At the HSE06 on r2SCAN geometries level, an In atom (with a share of the trapped electrons; neighbours O at 2.09, 2.19, 2.21 and 2.57 Å; nearest metal In at 2.74 Å; 1.56 Å from the defect) at an O vacancy holding one H (charge -1; as H on metal; the missing O was bonded to 2 In and 1 Ga; nearest metals In at 1.6 Å, In at 2.0 Å, In at 2.9 Å, In at 3.5 Å and Ga at 3.5 Å) in reduced-density amorphous InGaZnO₄ (ρ = 5.24 g cm⁻³) (remark: such values missed their lab check, which had only other elements; a learned potential made the glass; metals trap two of the electrons, and in HSE06 such forms are almost never as stable as charge +1) shows a QCC C_Q for In-115 of -374 MHz and an electric field gradient asymmetry parameter of 0.09.